First-principles data

Pca2₁ ZrO$_2$ with 6.25% Nd on cation sites, compensated by vacancies on 1.56% of O sites, (111) film at -2% biaxial strain, one quasi-random Zr30Nd2O63 cell, single domain, axis 1 the long one and 3 along the polarization as counted from fluorite | r2SCAN+rVV10 (remark: not checked against measurements) | elastic stiffness constant C$_{11}$: 384 GPa | elastic stiffness constant C$_{22}$: 382 GPa | elastic stiffness constant C$_{33}$: 377 GPa | elastic stiffness constant C$_{23}$: 133 GPa | elastic stiffness constant C$_{13}$: 133 GPa | elastic stiffness constant C$_{12}$: 164 GPa
Pca2₁ HfO$_2$ with 12.5% Ho on cation sites, compensated by vacancies on 3.12% of O sites, stress-free, one quasi-random Hf28Ho4O62 cell, single domain, axis 1 the long one and 3 along the polarization as counted from fluorite | DFT-LDA (remark: not checked against measurements) | elastic stiffness constant C$_{11}$: 362 GPa | elastic stiffness constant C$_{22}$: 396 GPa | elastic stiffness constant C$_{33}$: 398 GPa | elastic stiffness constant C$_{23}$: 142 GPa | elastic stiffness constant C$_{13}$: 132 GPa | elastic stiffness constant C$_{12}$: 161 GPa
polar Pca2₁ phase of ZrO$_2$ with 6.25 cat.% La and Cl on 3.12% of anion sites, stress-free, one quasi-random Zr30La2O62Cl2 cell, single domain, axis 1 the long one and 3 along the polarization as counted from fluorite | DFT-LDA (remark: not checked against measurements) | elastic stiffness constant C$_{11}$: 357 GPa | elastic stiffness constant C$_{22}$: 345 GPa | elastic stiffness constant C$_{33}$: 323 GPa | elastic stiffness constant C$_{23}$: 115 GPa | elastic stiffness constant C$_{13}$: 108 GPa | elastic stiffness constant C$_{12}$: 150 GPa
Pca2₁ Hf$_{0.25}$Zr$_{0.75}$O$_2$ with 6.25% La on cation sites, compensated by vacancies on 1.56% of O sites, stress-free, one quasi-random Zr23Hf7La2O63 cell, single domain, axis 1 the long one and 3 along the polarization as counted from fluorite | r²SCAN (remark: not checked against measurements) | elastic stiffness constant C$_{11}$: 326 GPa | elastic stiffness constant C$_{22}$: 354 GPa | elastic stiffness constant C$_{33}$: 359 GPa | elastic stiffness constant C$_{23}$: 120 GPa | elastic stiffness constant C$_{13}$: 100 GPa | elastic stiffness constant C$_{12}$: 126 GPa
N,H-codoped polar orthorhombic HfO$_2$ (Pca2_1) with N on 3.12% and H on 3.12% of the anion sites, stress-free, Hf32O60N2H2 cell, single domain, axis 1 the long one and 3 along the polarization as counted from fluorite | HSE (remark: not checked against measurements) | elastic stiffness constant C$_{11}$: 385 GPa | elastic stiffness constant C$_{22}$: 417 GPa | elastic stiffness constant C$_{33}$: 420 GPa | elastic stiffness constant C$_{23}$: 135 GPa | elastic stiffness constant C$_{13}$: 110 GPa | elastic stiffness constant C$_{12}$: 144 GPa
wurtzite AlN with In on 16.7% of the cation sites and La on 16.7% of the cation sites, stress-free, one quasi-random Al32In8La8N48 cell, single domain | r2SCAN+rVV10 (remark: not checked against measurements) | elastic stiffness constant C$_{11}$: 256 GPa | elastic stiffness constant C$_{12}$: 122 GPa | elastic stiffness constant C$_{13}$: 99 GPa | elastic stiffness constant C$_{33}$: 284 GPa | elastic stiffness constant C$_{44}$: 70 GPa
polar Pca2₁ phase of ZrO$_2$ with 3.12 cat.% Sc and H on 1.56% of anion sites, stress-free, one quasi-random Zr31ScO63H cell, single domain, axis 1 the long one and 3 along the polarization as counted from fluorite | HSE (remark: not checked against measurements) | elastic stiffness constant C$_{11}$: 352 GPa | elastic stiffness constant C$_{22}$: 398 GPa | elastic stiffness constant C$_{33}$: 395 GPa | elastic stiffness constant C$_{23}$: 129 GPa | elastic stiffness constant C$_{13}$: 100 GPa | elastic stiffness constant C$_{12}$: 134 GPa
Hf$_{0.5}$Zr$_{0.5}$O$_2$ (polar orthorhombic, Pca2_1) with Sr on 3.12% of cation sites and O-site vacancies of which 1.56% of O sites are compensating and 3.12% uncompensated, stress-free, one quasi-random Zr16Hf15SrO61 cell, single domain, axis 1 the long one and 3 along the polarization as counted from fluorite | r2SCAN+rVV10 (remark: not checked against measurements) | elastic stiffness constant C$_{11}$: 359 GPa | elastic stiffness constant C$_{22}$: 376 GPa | elastic stiffness constant C$_{33}$: 365 GPa | elastic stiffness constant C$_{23}$: 126 GPa | elastic stiffness constant C$_{13}$: 116 GPa | elastic stiffness constant C$_{12}$: 145 GPa